At the HSE06 hybrid DFT level, MgLi2SbH (P4/mmm, #123) shows a computed SOC-corrected band gap of 0.00 eV.